When Nd3Cu3Sb4 (space group I-43d, no. 220) is calculated with r2SCAN+rVV10 (remark: 4f moments left out), the magnetic moment is 0.00 μB/atom.

When Mn2Co3Sb2 (space group R3m, no. 160) is calculated with DFT (PBE), the formation energy is -0.08 eV/atom.

We ran DFT (r2SCAN) on Na3BAs2 (space group Ibam) and found that its volume is 25.7 Å³/atom.

We ran r2SCAN+U on Li2AlMoO4 (space group P2/c) and found that its volume is 8.9 Å³/atom.

We ran hybrid DFT (HSE06) on PbZrF6 (space group P-6, no. 174) and found that its formation energy is -3.30 eV/atom.

When SF2 (space group P2_1, no. 4) is calculated with r2SCAN+D4, the volume is 15.9 Å³/atom.

We ran r2SCAN+rVV10 on 2H-WTe2 and found that its calculated band gap of a free layer is 1.18 eV.

When Zr2FeNiSb2 (space group I-42d, no. 122) (gap: HSE06, wavelength: 589, thickness: 500) is calculated with an independent-particle absorption spectrum (r2SCAN+rVV10, shifted to HSE06's gap), the calculated height of the onset of absorption above the band gap is 0.77 eV, the spread of the onset of absorption between polarisations is 0.07 eV, the absorption coefficient at 589 nm is 17.71 per μm, the limiting solar efficiency of a film 500 nm thick is 13.2 %, the refractive index at 589 nm is 5.82 and the birefringence at 589 nm is 0.425.

We ran G0W0 from HSE06 on SnP2S6 (space group R3, no. 146) (start: HSE06) and found that its least direct gap by G0W0 from HSE06 is 2.76 eV and its excess of the least direct gap over the band gap by G0W0 from HSE06 is 0.24 eV.

When Ta8W3Re5S2 (space group P4mm, no. 99) is calculated with r2SCAN+rVV10, the magnetic moment is 0.00 μB/atom.

We ran DFT (PBE) on AuSnF8 (space group Cm) and found that its density is 3.93 g/cm³, its energy above competing phases is 7 meV/atom and its cohesive energy is 3.17 eV/atom.

When antifluorite Rb2O (space group Fm-3m) is calculated with GW (G0W0 from r2SCAN), the calculated band gap is 3.09 eV.